At the HSE06 level, the zirconium–nitrogen complex (Zr(Hf)–N(i)) in monoclinic HfO2 [#14] (charge +2, spin 1/2, about C1 symmetry, nucleus: Hf with 7 O at 2.03 to 2.43 Å, 3.28 Å from the atom with the most spin) (remark: the isotropic part lacks core polarization) shows an isotropic hyperfine coupling constant of ¹⁷⁷Hf of 10.1 MHz and a ¹⁷⁷Hf anisotropic hyperfine parameter b (A∥ = a + 2b) of 1.19 MHz.